Computed values

| crystal | system | functional | remark | result |
|---|---|---|---|---|
| clean Al(111) surface | band of the Al-Mo stretch of Mo bonded to three Al, two Cl and two O (mixed with the motion of the slab's own bonds; one mode per cell) at the reacting site after the step MoO2Cl2 → MoO2Cl* + Cl*, 1.1 nm² per periodic cell | r2SCAN+rVV10 | not checked against measurements; this method's intensities are noisy here, and weak ones by twofold or more; the product may have lower forms; less sure, as it couples to atoms that were held | absolute IR intensity A per cell (E-field perpendicular to the surface) 0.0 km/mol |
| bare Ge(001) slab with the (2×1) reconstruction | band of the bend of GeH bonded to B and two Ge (mixed with the Ge-B stretch of BH2 bonded to two Ge; skeletal bend at GeH bonded to B and two Ge; the lower in wavenumber of 2 such; one mode per cell) at the reacting site after the step BH3(g) → BH2* + H* (at the two atoms of one dimer (bare Ge and bare Ge)), 2.6 nm² per periodic cell | DFT-PBEsol | other bonds also changed, which the equation doesn't show; the product may have lower forms | harmonic vibrational wavenumber ν̃ 474 cm^-1 |
| amorphous In-Ga-Zn oxide (In:Ga:Zn = 1:3:2) | Zn atom (bonded to 5 O; to 4 O without the defect; 3.35 Å from the defect) at an O vacancy holding two H (charge 0; as two H on metals; the missing O was bonded to 2 Ga and 2 Zn; nearest metals Zn at 1.9 Å, Ga at 2.0 Å, Ga at 2.1 Å, Zn at 2.4 Å and Zn at 3.4 Å) | DFT-r2SCAN | such values missed their lab check; a learned potential made the glass | ⁶⁷Zn quadrupole coupling C_Q (eQV_zz/h) -23.6 MHz; η_Q 0.48 |
| substrate-free film of 6 cation layers cut parallel to (0001) from a wurtzite-type ZnO crystal (P63mc) | adsorption of OH⁻ at the positive polar face and H⁺ at the opposite face, each at an areal density of 4 per 36 Å², 2×2 cell | r2SCAN+rVV10 | not checked against measurements; without spin, though a triplet is lower in r2SCAN+rVV10 | mean bond length in cation plane 1 from the P+ surface 2.113 Å; mean bond length in cation plane 2 from the P+ surface 1.964 Å; mean bond length in cation plane 3 from the P+ surface 1.970 Å; mean bond length in cation plane 4 from the P+ surface 1.971 Å; mean bond length in cation plane 5 from the P+ surface 1.972 Å; mean bond length in cation plane 6 from the P+ surface 2.013 Å |